DFT results

ordered Cd0.5Hg0.5S0.75Se0.25 (Pmm2), 2/2 SL by PET-OMat-S (machine-learned potential) => bulk modulus 49 GPa
WSiGe (Cmmm), 1/1 SL by PET-MAD-S 1.6 (machine-learned potential) => bulk modulus 191 GPa
ordered In0.5Ga0.5P0.5As0.5 (Pmm2), 1/1 SL by PET-OMAD-S (machine-learned potential) => bulk modulus 64 GPa
ZrWSn2Se4S4 (C2/m), 1 + 1 superlattice by PET-OMat-S (machine-learned potential) => bulk modulus 30 GPa
Ti4CoNiCu2 (P4mm), 1/1 SL by PET-OMat-S (machine-learned potential) => bulk modulus 136 GPa
ordered Cd2Mg0.5Zn0.5N2 (P4/mmm), 1/1 SL by SevenNet-l3i5 (machine-learned potential) => bulk modulus 84 GPa
NiPtPd2Si4 (P-1), 2/2 SL by MACE-MPA-0 (machine-learned potential) => bulk modulus 159 GPa
ordered NiGe0.5Si0.5 (Pmc21) by PET-OMat-S (machine-learned potential) => bulk modulus 148 GPa
ordered Al0.5Ga0.5As (P3m1), 3/3 SL by MACE-MPA-0+D3(BJ) (machine-learned potential) => bulk modulus 83 GPa
Ba2AgAuBi2 (P-6m2), 1 + 1 superlattice by PET-OMAD-S (machine-learned potential) => bulk modulus 39 GPa
ordered SrTe0.25Se0.75 (Pm-3m) by PET-OMat-S (machine-learned potential) => bulk modulus 39 GPa
ordered AlP0.75As0.25 (Amm2) by PBE => bulk modulus 79 GPa
CuAu-ordered GaP0.5As0.5 by PBEsol => bulk modulus 77 GPa
Fe2CoNiB4 (Pm), 1/1 SL by SevenNet-0 (machine-learned potential) => bulk modulus 257 GPa
ZrTiCl8 (P-1), 2 + 2 superlattice by MACE-MPA-0+D3(BJ) (machine-learned potential) => bulk modulus 14 GPa
HfTaZr2Nb2N6 (P3m1), 1/1 SL by PET-OMat-S (machine-learned potential) => bulk modulus 266 GPa
ordered InAl0.5Ga0.5O3 (P-6m2), 1/1 SL by SevenNet-l3i5+D3(BJ) (machine-learned potential) => bulk modulus 177 GPa
CaAlIn (P-4m2), 2 + 2 superlattice by PET-OMat-S (machine-learned potential) => bulk modulus 41 GPa
zincblende aluminum phosphide by MACE-MPA-0+D3(BJ) (machine-learned potential) => bulk modulus 102 GPa; vs experiment: bulk modulus 95 GPa
SnPbSTe (Pm), 1/1 SL by MACE-MPA-0 (machine-learned potential) => bulk modulus 24 GPa
CuAu-ordered In0.5Ga0.5Sb, 1/1 SL by PBE => bulk modulus 40 GPa
Fe2NiPt (Pmmm) by EAM (force field) => bulk modulus 167 GPa
Ag2Li4BiSb (P4/nmm), 2/2 SL by PET-MAD-S 1.6 (machine-learned potential) => bulk modulus 37 GPa
WMoN2 (P63/mmc) by MACE-MPA-0 (machine-learned potential) => bulk modulus 444 GPa
tungsten sulfoselenide (WSeS) (P-3m1), 4/4 SL by PBE+D3(BJ) => bulk modulus 62 GPa
FeW (Pm-3m), 1/1 SL by PBEsol => bulk modulus 275 GPa
ordered AlAs0.5P0.5 (R3m), 2/2 SL by PBEsol => bulk modulus 79 GPa
TiTaN2 (P-6m2) by PET-MAD-S 1.6 (machine-learned potential) => bulk modulus 271 GPa
ordered Zr0.5Ti0.5Si0.5Ge0.5 (Pm) by PET-OMAD-S (machine-learned potential) => bulk modulus 133 GPa
V4C2AsP (P-3m1), 2/2 SL by PET-OMAD-S (machine-learned potential) => bulk modulus 212 GPa
ordered Zn0.25Cd0.25Hg0.5S (P3m1), 1/1 SL by PET-OMat-S (machine-learned potential) => bulk modulus 54 GPa
Al2AsPS4Se4 (P-4), 2/2 SL by PET-MAD-S 1.6+D3(BJ) (machine-learned potential) => bulk modulus 18 GPa